Calculated properties

When RbTl3S4 (No. 124) is calculated with r²SCAN+rVV10, the density is 6.45 g/cm3 and the E_coh is 3.09 eV/atom.

When Cs2KYBr6 (No. 84) is calculated with r²SCAN+rVV10, the ΔEf is -2.13 eV/atom.

We ran DFT (PBE) on K2AuAs (Cmcm) and found that its volume per atom is 30.8 A^3/atom.

We ran r²SCAN fit to orders on LuTiO3 (No. 62) (transition: Curie) and found that its θCW (fit to energies of magnetic configurations) is 202 K, its magnon band width W_mag (fit to spin configurations) is 202 meV and its spin-wave stiffness constant from a fit to the energies of magnetic configurations is 247 meV Å².

When Li2BaBeAs2 (No. 12) is calculated with HSE06 hybrid DFT, the theoretical direct band gap is 1.82 eV.

When TiOCl (Pmmn) (element: Ti) is calculated with r²SCAN+U+V, the average linear-response Hubbard U (r2SCAN) is 4.58 eV and the mean linear-response V (metal–ligand, r2SCAN) is 0.62 eV.

We ran r²SCAN+rVV10 on CsAuS (No. 63) and found that its volume per atom is 32.3 A^3/atom.

We ran HSE06 hybrid DFT on LuAgSn (No. 189) and found that its theoretical bandgap energy is 0.00 eV.

When TaVO5 (No. 85) is calculated with r2SCAN meta-GGA, the ΔEf is -2.81 eV/atom.

We ran r2SCAN meta-GGA on Cd (No. 164) and found that its ΔEf is 0.01 eV/atom. Measurements on Cd (α) find a formation enthalpy of -0.14 kcal/mol, or -0.00607 eV/atom.

We ran r²SCAN+D3 on SbTeI (No. 12) and found that its magnetization M is 0.00 Bohr magnetons per atom.

We ran HSE06 hybrid DFT on Cs2MgH4 (No. 62) and found that its theoretical bandgap energy is 4.86 eV.

When Lu2CuPS2 (No. 12) is calculated with HSE06 hybrid DFT, the theoretical bandgap energy is 0.85 eV.

We ran HSE06+D3 on LuBr3 (R-3) and found that its magnetization M is 0.00 Bohr magnetons per atom.

When KCaAu2P2 (No. 164) is calculated with r2SCAN meta-GGA, the density is 6.41 g/cm3, the E_coh is 3.52 eV/atom and the density of states at the Fermi energy is 0.16 per eV per atom.

When Cs2NaP7 (No. 1) is calculated with HSEsol, the theoretical bandgap energy is 2.60 eV.